Calculations on Ca5AlTi3TaSi5O25 (space group P-1) with r2SCAN+U, scaled to measurement yield a r²SCAN+U emission energy Eem of Mn²⁺ of 1.92 eV. With r2SCAN+U, scaled to measurement, we obtain for tetragonal MgCdS₂ (space group No. 115) a r²SCAN+U emission energy Eem of Mn²⁺ of 2.21 eV. Calculations on monoclinic KZnPO₄ (space group No. 4) with r2SCAN+U, scaled to measurement yield a r²SCAN+U emission energy Eem of Mn²⁺ of 2.45 eV. With r2SCAN+U, scaled to measurement, we obtain for 2H-ZnS a r²SCAN+U emission energy Eem of Mn²⁺ of 2.21 eV.